First-principles data

## aqueous reaction HF + H7FO12Si8 (SMILES F[Si]12O[SiH]3O[SiH]4O[SiH]5O[SiH](O3)O[SiH](O[SiH](O5)O[SiH](O4)O1)O2) → H8F2O12Si8 (SMILES O[SiH]1O[SiH]2O[SiH]3O[SiH](O1)O[SiH]1O[SiH](O3)O[SiH](O2)O[Si](F)(F)O1), 1 M undissociated species in pure water, implicit solvent only
ωB97M-V/C-PCM//B3LYP-D4 results
remark: checked against only a few measurements
ΔG_rxn at 25 °C: 3.7 kJ/mol

## reaction AlH(N(CH3)2)* → Al(N(CH3)2)* + H* on Al-terminated D023-ZrAl3(110)
RPBE//rev-vdW-DF2 results
remark: this method puts whole depositions too far uphill
reaction energy with each species adsorbed separately: 0.27 eV

## aminated m-HfO₂(001) (3.8 μ-NH₂ nm⁻², 3.8 μ-OH nm⁻²), C atom (in CO2; bonded to 2 O, and to N of the surface) of reacted CO2 (turned into CH2NO2 (with NH2 from the slab, on Hf)), θ = 0.95 nm⁻²
HSE06 ΔSCF on r²SCAN+rVV10 geometries results
remark: its lab check passed, but had no case like this; the surface is metastable, as it has a lower form; other products may be lower; less sure, as electrons probably drifted into a level that the hole pulls down
binding energy Eb of the carbon 1s level with respect to the vacuum level of the surface without adsorbates (calibrated to one measured line): 294.54 eV

## BH₃* → BH₂* + H* on acac-precovered Rh(211) (1.7 acac/nm²), 1.78 nm² cell, acac: acetylacetonate
optB88-vdW//rev-vdW-DF2 results
remark: the same calculation in rev-vdW-DF2 missed its lab check on clean surfaces' barriers
forward activation barrier from the adsorbed reactant: 0.17 eV

## GaAl₃P₄ (P4̄3m, No. 215), substitutional germanium impurity at the aluminum site (Ge_Al), alloy with an ordered atomic arrangement
DD-RSH-CAM + a hydrogenic model with r²SCAN's band mass results
remark: this method missed its lab check
trap level Et − Ev (1+/0): 2.31 eV
trap depth Ec − Et (1+/0): 0.15 eV

## uncoated RuAl(110) substrate, ordered monolayer of the phosphonic acid C4H11O3P (R-PO(OH)2 → RPO3H* + ½ H2, R = butyl)
r²SCAN+rVV10 on rev-vdW-DF2 geometries results
remark: this kind of calculation missed its lab check; r2SCAN+rVV10's magnetism here may be an artefact
surface coverage giving the lowest energy per molecule, out of 3.19 and 3.99: 3.19 molecules/nm²

## 4H-SiC, substitutional platinum impurity at the silicon site (Pt_Si), 4H polytype, charge +1, spin 1/2, on the hexagonal site of Si, about Cs symmetry, nucleus: C with 3 Si at 1.88 to 1.91 Å and 1 Pt at 2.01 Å, 2.01 Å from the atom with the most spin, mean of 2 alike
PBEsol on HSE06 geometries results
¹³C isotropic hyperfine parameter a_iso: 3.66 MHz
¹³C anisotropic hyperfine parameter b (A∥ = a + 2b): 7.55 MHz
spin-up minus spin-down electron count in the atom's Voronoi cell: 0.078 electrons

## bare GaAs (110) substrate, surface As atom (bonded to 2 Ga, and to O of the adsorbate; 1.3 Å above the adsorbate-free surface's top heavy atom) beside intact adsorbed O3, θ = 0.74 nm⁻²
HSE06 ΔSCF on r²SCAN+rVV10 geometries results
remark: its lab check passed, but had no case like this; at best metastable, as a reacted form is lower; a bond of the surface opens
XPS chemical shift of As 3d5/2 from the substrate component: 0.77 eV

## amorphous In-Ga-Zn oxide (In:Ga:Zn = 1:3:2), Zn atom (bonded to 4 O and 1 H; to 4 O without the defect; 1.72 Å from the defect) at interstitial H (charge -1; as H on metal; nearest metals Zn at 1.7 Å, Zn at 1.7 Å, Ga at 2.6 Å, Ga at 3.0 Å and Zn at 3.6 Å)
LAK on r²SCAN geometries results
remark: such values missed their lab check; a learned potential made the glass; usually not the lowest form at this charge
C_Q(⁶⁷Zn): 30.5 MHz

## Cl_i in a-InGaZnO₄, at a site where it rests at charge -1 as a chloride ion, with Cl bonded to Zn at 2.63 Å, In at 2.69 Å, Zn at 2.81 Å, In at 2.96 Å, Fermi level at the conduction band minimum, against ½Cl2
HISS results
remark: a learned potential made the glass; not checked against measurements; one site in one model
ΔEf (charge -1): -1.09 eV

## gaseous SnF4(py), name: tetrafluoro(pyridine)tin
binary-encounter-Bethe (BEB) theory on Hartree-Fock orbitals with an ωB97M-V threshold results
remark: this method missed its lab check
total electron ionization (EI) cross-section maximum: 16.5 Å²

## B1 MgO, substitutional platinum impurity at the magnesium site (Pt_Mg), charge 0, spin 1, about Oh symmetry, nucleus: Mg with 6 O at 2.02 to 2.11 Å, 4.25 Å from the atom with the most spin, mean of 6 alike
r²SCAN on HSE06 geometries results
²⁵Mg nuclear quadrupole coupling constant: -3.39 MHz
spin-up minus spin-down electron count in the atom's Voronoi cell: 0.009 electrons